tetragonal cuprous oxide (space group #134), Mg_Cu, 1-in-16 doping, with -1.5% equibiaxial strain parallel to (001)
functional: DFT-PBEsol
computed maximum gap around the Fermi energy: 0.451 eV
computed highest occupied to lowest unoccupied eigenvalue gap: 0.000 eV
experiment: undoped Cu2O (cuprite, Pn-3m): band gap 2.06 eV

CoCuAl2 (space group Cmmm)
functional: DFT (LDA)
length of lattice vector a: 4.916 Å
b-axis length: 8.389 Å
lattice constant c: 7.943 Å
crystal density: 5.366 g/cc
average distance from each atom to its closest neighbor: 2.415 Å
shortest interatomic distance: 2.403 Å

monoclinic Ge2SnN4 (space group #6)
functional: DFT-PBEsol
remark: doubtful
mean high-frequency relative permittivity: 5.885

orthorhombic ScPb2TaO6 (space group #38), O_i^{×}, 30-atom supercell
functional: DFT (r2SCAN)
computed maximum gap around the Fermi energy: 3.137 eV
computed highest occupied to lowest unoccupied eigenvalue gap: 3.137 eV